Calculated properties

crystal, system, theory, remark, result
"a 2-atom Pt cluster on TiN(111), with a full layer of F in the places of the next N", "lowest form found, including any reaction with the surface", RPBE, "the same calculation in r2SCAN+rVV10 missed its lab check; may include a change of the surface itself; it reacts with the surface, and a lower structure may well be missing; an idealized termination", island binding energy per atom with respect to well-separated adatoms (> 0 if bound) 1.39 eV
a 5-atom Sb cluster on bare rutile TiO2(110), "lowest form found, unreacted with the surface", DFT (PBEsol), the same calculation in r2SCAN+rVV10 missed its lab check; depends on the slab's thickness, "island binding energy per atom with respect to well-separated adatoms (> 0 if bound) 1.15 eV; E_detach (one atom to an isolated adatom) 1.34 eV; average energy per atom needed to remove all atoms of the cluster from the surface to vacuum as free atoms 2.76 eV; E_3 + E_2 − EN (adsorbed clusters, N the total number of atoms) 1.60 eV"
Co_n cluster (n = 6) on a clean wurtzite ZnO(101̄0) slab, "lowest-lying isomer found, unreacted with the support", r²SCAN+rVV10, "this method missed its lab check; a larger cell may hold a lower, longer shape; rests on an intact structure that is metastable against reacting with the surface; the flat form isn't level", "island binding energy per atom with respect to well-separated adatoms (> 0 if bound) 0.88 eV; E_detach (one atom to an isolated adatom) 1.32 eV; average energy per atom needed to remove all atoms of the cluster from the surface to vacuum as free atoms 3.36 eV; E_4 + E_2 − EN (adsorbed clusters, N the total number of atoms) 1.64 eV; E_3 + E_3 − EN (adsorbed clusters, N the total number of atoms) 1.74 eV"
"a 2-atom Sn cluster on a free monolayer of MoS2, with one top S in 16 missing", "lowest form found, unreacted with the surface", r²SCAN+rVV10, this method missed its lab check; each separated part has a vacancy of its own; the flat form isn't level, island binding energy per atom with respect to well-separated adatoms (> 0 if bound) -0.33 eV; E_detach (one atom to an isolated adatom) -0.67 eV
2-atom Co cluster on the bare m-ZrO₂(1̄11) surface, "lowest-lying isomer found, unreacted with the support", rev-vdW-DF2, the same calculation in r2SCAN+rVV10 missed its lab check; rests on an intact structure that is metastable against reacting with the surface, island binding energy per atom with respect to well-separated adatoms (> 0 if bound) 0.93 eV; E_detach (one atom to an isolated adatom) 1.87 eV
6-atom In cluster on clean TiSi₂(001) in the C54 structure, "lowest-lying isomer found, unreacted with the support", r²SCAN+rVV10, "this method missed its lab check; rests on an intact structure that is metastable against reacting with the surface; the thin slab distorts; the surface is metastable, as it has a lower form", "island binding energy per atom with respect to well-separated adatoms (> 0 if bound) 0.30 eV; E_detach (one atom to an isolated adatom) 0.46 eV; E_4 + E_2 − EN (adsorbed clusters, N the total number of atoms) 0.33 eV; E_3 + E_3 − EN (adsorbed clusters, N the total number of atoms) 0.62 eV"
Sn_2 cluster on the bare WC(0001) surface with W as the outermost layer, "lowest-lying isomer found, unreacted with the support", r²SCAN+rVV10, this method missed its lab check, island binding energy per atom with respect to well-separated adatoms (> 0 if bound) 0.31 eV; E_detach (one atom to an isolated adatom) 0.63 eV; average energy per atom needed to remove all atoms of the cluster from the surface to vacuum as free atoms 4.51 eV
"Sb_4/β-Si₃N₄(101̄0) with surface NH₂ and NH densities of 4.5 and 4.5 nm⁻², respectively", "lowest-lying isomer found, unreacted with the support", HSE06+D3(BJ)//r²SCAN+rVV10, the same calculation in r2SCAN+rVV10 missed its lab check, "island binding energy per atom with respect to well-separated adatoms (> 0 if bound) 1.97 eV; average energy per atom needed to remove all atoms of the cluster from the surface to vacuum as free atoms 2.56 eV; E_2 + E_2 − EN (adsorbed clusters, N the total number of atoms) 2.45 eV"
a 3-atom Ru cluster on α-cristobalite SiO2(101) with 4.9 Cl per nm², "lowest form found, unreacted with the surface", rev-vdW-DF2, the same calculation in r2SCAN+rVV10 missed its lab check; may include a change of the surface itself; rests on an intact structure that is metastable against reacting with the surface, island binding energy per atom with respect to well-separated adatoms (> 0 if bound) 1.80 eV; E_detach (one atom to an isolated adatom) 3.19 eV
Ti_4 cluster on monolayer WS₂, "lowest-lying isomer found, unreacted with the support", DFT (PBEsol), the same calculation in r2SCAN+rVV10 missed its lab check; the intact adatom is only metastable, island binding energy per atom with respect to well-separated adatoms (> 0 if bound) 1.57 eV
a 6-atom Mn cluster on monolayer MoSe2, "lowest form found, unreacted with the surface", rev-vdW-DF2, the same calculation in r2SCAN+rVV10 missed its lab check; its magnetic state differs between methods, island binding energy per atom with respect to well-separated adatoms (> 0 if bound) 1.16 eV; average energy per atom needed to remove all atoms of the cluster from the surface to vacuum as free atoms 1.89 eV
"2-atom Mo cluster adsorbed on H-passivated Si(100)-2×1, one H bonded to every dimer atom", "lowest-energy configuration found, surface reaction allowed", HSE06+D3(BJ)//r²SCAN+rVV10, "the same calculation in r2SCAN+rVV10 missed its lab check; an atom lies within the surface; the lowest form lies wholly beneath the top layer; it reacts with the surface, and a lower structure may well be missing", island binding energy per atom with respect to well-separated adatoms (> 0 if bound) 0.01 eV; average energy per atom needed to remove all atoms of the cluster from the surface to vacuum as free atoms 3.47 eV
a 5-atom Zn cluster on Ir(111), "lowest form found, unreacted with the surface", RPBE, the same calculation in r2SCAN+rVV10 missed its lab check, "island binding energy per atom with respect to well-separated adatoms (> 0 if bound) 0.08 eV; per-atom energy with the bulk metal as zero -0.51 eV; average energy per atom needed to remove all atoms of the cluster from the surface to vacuum as free atoms 1.25 eV; E_3 + E_2 − EN (adsorbed clusters, N the total number of atoms) 0.22 eV"
Mn2 adsorbed on single-layer 1T-PtSe₂, "lowest-lying isomer found, unreacted with the support", r²SCAN+rVV10, this method missed its lab check; rests on an intact structure that is metastable against reacting with the surface; the flat form isn't level, island binding energy per atom with respect to well-separated adatoms (> 0 if bound) 0.47 eV; E_detach (one atom to an isolated adatom) 0.95 eV
clean TiC(100) surface with an adsorbed Re_4 cluster, "lowest-lying isomer found, unreacted with the support", DFT (PBEsol), the same calculation in r2SCAN+rVV10 missed its lab check, "island binding energy per atom with respect to well-separated adatoms (> 0 if bound) 1.48 eV; E_detach (one atom to an isolated adatom) 3.59 eV; per-atom energy with the bulk metal as zero 1.80 eV; average energy per atom needed to remove all atoms of the cluster from the surface to vacuum as free atoms 6.99 eV; E_2 + E_2 − EN (adsorbed clusters, N the total number of atoms) 4.53 eV"
"a 4-atom W cluster on hydroxylated α-Al2O3(0001), with 15.3 bridging OH per nm²", "lowest form found, unreacted with the surface", rev-vdW-DF2, the same calculation in r2SCAN+rVV10 missed its lab check; may include a change of the surface itself; the intact adatom is only metastable; rests on an intact structure that is metastable against reacting with the surface, island binding energy per atom with respect to well-separated adatoms (> 0 if bound) 3.50 eV; E_detach (one atom to an isolated adatom) 4.88 eV
a 2-atom Sn cluster on monolayer h-BN, "lowest form found, unreacted with the surface", HSE06+D3(BJ)//r²SCAN+rVV10, the same calculation in r2SCAN+rVV10 missed its lab check, island binding energy per atom with respect to well-separated adatoms (> 0 if bound) 0.94 eV; E_detach (one atom to an isolated adatom) 1.88 eV; average energy per atom needed to remove all atoms of the cluster from the surface to vacuum as free atoms 1.53 eV
"2-atom Ti cluster on clean Ge(100), p(2×2) asymmetric-dimer reconstruction", "lowest-energy configuration found, surface reaction allowed", r²SCAN+rVV10, "this method missed its lab check; an atom lies within the surface; includes the cost of raising sunken adatoms to the surface; it reacts with the surface, and a lower structure may well be missing", island binding energy per atom with respect to well-separated adatoms (> 0 if bound) -0.19 eV
"manganese cluster containing 4 atoms, supported on molybdenum(110)", "lowest-lying isomer found, unreacted with the support", DFT (PBEsol), the same calculation in r2SCAN+rVV10 missed its lab check, "island binding energy per atom with respect to well-separated adatoms (> 0 if bound) 0.36 eV; E_detach (one atom to an isolated adatom) 0.57 eV; average energy per atom needed to remove all atoms of the cluster from the surface to vacuum as free atoms 4.06 eV; E_2 + E_2 − EN (adsorbed clusters, N the total number of atoms) 0.70 eV"
a 5-atom Zn cluster on bare β-Mo2N(001), "lowest form found, unreacted with the surface", r²SCAN+rVV10, this method missed its lab check; the slab's magnetism may be an artefact, "island binding energy per atom with respect to well-separated adatoms (> 0 if bound) 0.17 eV; E_detach (one atom to an isolated adatom) 0.42 eV; per-atom energy with the bulk metal as zero -0.28 eV; average energy per atom needed to remove all atoms of the cluster from the surface to vacuum as free atoms 1.97 eV; E_3 + E_2 − EN (adsorbed clusters, N the total number of atoms) 1.21 eV"
"a 4-atom Bi cluster on hydroxylated monoclinic HfO2(-111), with 2.3 terminal OH and 2.3 bridging OH per nm²", "lowest form found, unreacted with the surface", r²SCAN+rVV10, this method missed its lab check, "island binding energy per atom with respect to well-separated adatoms (> 0 if bound) 1.53 eV; E_detach (one atom to an isolated adatom) 2.50 eV; average energy per atom needed to remove all atoms of the cluster from the surface to vacuum as free atoms 2.20 eV; E_2 + E_2 − EN (adsorbed clusters, N the total number of atoms) 2.08 eV"
clean RuO₂(110) surface with an adsorbed Fe_5 cluster, "lowest-lying isomer found, unreacted with the support", RPBE, the same calculation in r2SCAN+rVV10 missed its lab check; rests on an intact structure that is metastable against reacting with the surface; the slab's magnetism may be an artefact, "island binding energy per atom with respect to well-separated adatoms (> 0 if bound) 0.20 eV; E_detach (one atom to an isolated adatom) 0.31 eV; per-atom energy with the bulk metal as zero 0.74 eV; average energy per atom needed to remove all atoms of the cluster from the surface to vacuum as free atoms 3.54 eV; E_3 + E_2 − EN (adsorbed clusters, N the total number of atoms) 0.81 eV"
Re_6 cluster on monolayer MoTe₂, "lowest-lying isomer found, unreacted with the support", HSE06+D3(BJ)//r²SCAN+rVV10, the same calculation in r2SCAN+rVV10 missed its lab check; an atom lies within the surface; includes the cost of raising sunken adatoms to the surface; rests on an intact structure that is metastable against reacting with the surface; the program warned about an electronic state, island binding energy per atom with respect to well-separated adatoms (> 0 if bound) -0.53 eV
"tin cluster containing 5 atoms, supported on platinum(111)", "lowest-lying isomer found, unreacted with the support", DFT (PBEsol), the same calculation in r2SCAN+rVV10 missed its lab check, "island binding energy per atom with respect to well-separated adatoms (> 0 if bound) -0.27 eV; E_detach (one atom to an isolated adatom) -0.42 eV; E_3 + E_2 − EN (adsorbed clusters, N the total number of atoms) -0.60 eV"
a 2-atom Bi cluster on bare InP(110), "lowest form found, unreacted with the surface", rev-vdW-DF2, the same calculation in r2SCAN+rVV10 missed its lab check, island binding energy per atom with respect to well-separated adatoms (> 0 if bound) 0.25 eV; E_detach (one atom to an isolated adatom) 0.50 eV; average energy per atom needed to remove all atoms of the cluster from the surface to vacuum as free atoms 2.36 eV
clean IrO₂(110) surface with an adsorbed Rh_2 cluster, "lowest-lying isomer found, unreacted with the support", DFT (PBEsol), the same calculation in r2SCAN+rVV10 missed its lab check; may include a change of the surface itself; the thin slab distorts, island binding energy per atom with respect to well-separated adatoms (> 0 if bound) 0.73 eV; E_detach (one atom to an isolated adatom) 1.46 eV; per-atom energy with the bulk metal as zero 1.66 eV; average energy per atom needed to remove all atoms of the cluster from the surface to vacuum as free atoms 5.01 eV
cluster of 3 Re atoms on a 4H-SiC(0001) surface whose top-layer Si atoms are each terminated by a single H, "lowest-energy configuration found, surface reaction allowed", r²SCAN+rVV10, "this method missed its lab check; it reacts with the surface, and a lower structure may well be missing", island binding energy per atom with respect to well-separated adatoms (> 0 if bound) 1.44 eV; per-atom energy with the bulk metal as zero 3.38 eV; average energy per atom needed to remove all atoms of the cluster from the surface to vacuum as free atoms 4.58 eV
"niobium cluster containing 4 atoms, supported on rhodium(111)", "lowest-lying isomer found, unreacted with the support", RPBE, the same calculation in r2SCAN+rVV10 missed its lab check, "island binding energy per atom with respect to well-separated adatoms (> 0 if bound) -0.29 eV; E_detach (one atom to an isolated adatom) -0.48 eV; per-atom energy with the bulk metal as zero 0.31 eV; average energy per atom needed to remove all atoms of the cluster from the surface to vacuum as free atoms 6.08 eV; E_2 + E_2 − EN (adsorbed clusters, N the total number of atoms) -0.48 eV"
"iron cluster containing 2 atoms, supported on copper(100)", "lowest-lying isomer found, unreacted with the support", r²SCAN+rVV10, this method missed its lab check, island binding energy per atom with respect to well-separated adatoms (> 0 if bound) 0.31 eV; E_detach (one atom to an isolated adatom) 0.62 eV; per-atom energy with the bulk metal as zero 1.40 eV; average energy per atom needed to remove all atoms of the cluster from the surface to vacuum as free atoms 3.48 eV